First-principles data

formula, system, functional, remark, result
isolated neutral Cl–Rh diatomic system, minimum-energy electronic state among those found, scalar-relativistic r²SCAN, -, highest occupied molecular orbital (HOMO) energy at r = 0.25 Å -6.10 eV; highest occupied molecular orbital (HOMO) energy at r = 0.3 Å -5.11 eV; highest occupied molecular orbital (HOMO) energy at r = 0.35 Å -5.77 eV; highest occupied molecular orbital (HOMO) energy at r = 0.4 Å -6.59 eV; highest occupied molecular orbital (HOMO) energy at r = 0.45 Å -6.80 eV; highest occupied molecular orbital (HOMO) energy at r = 0.5 Å -6.19 eV
gas-phase dissociation EtPO3H2 → CH3CH2PO2OH + H, parent molecule: ethylphosphonic acid, CCSD(T)//ωB97X-D3(BJ), not checked against measurements, bond dissociation energy at 0 K 4.91 eV
gas-phase TaO(OH) fragmentation yielding TaO and OH, -, B2GP-PLYP-D3(BJ)//ωB97X-D3(BJ), not checked against measurements, bond dissociation energy at 0 K 4.95 eV
a-SiO2 (4.1 OH nm⁻²) with adsorbed Mo(CO)5 formed from Mo(CO)6 by release of CO, "H2 adsorbed, in-plane cell area 1.45 nm²", ωB97M-V//r²SCAN+rVV10, not checked against measurements; one patch of a glass that a learned potential made; the slab has a lower form, energy change on adsorption of the intact molecule (negative if bound) -0.05 eV